formula  space group  method  abs. cross section per particle volume (small sphere in water, 400–700 nm) [μm²/μm³]  abs. cross section per particle volume (small sphere in water, 700–1350 nm) [μm²/μm³]
trigonal Ni2PtBi6  #162  r2SCAN+rVV10  11  2.9
orthorhombic Hf3CP  #63  r2SCAN meta-GGA  16  4.9